formula & symmetry & functional & result \\
\hline
tetragonal Zr$_{5}$MoRh$_{4}$ & P4/mmm, No. 123 & r²SCAN & unit-cell parameter a 3.331 Å; lattice constant c 16.07 Å; mass per unit volume 8.977 g/cc; average nearest-neighbor distance 2.829 Å; closest atom–atom distance 2.805 Å \\
tetragonal ZrIn$_{2}$Ga & P4/mmm, No. 123 & r²SCAN & unit-cell parameter a 4.186 Å; lattice constant c 4.725 Å \\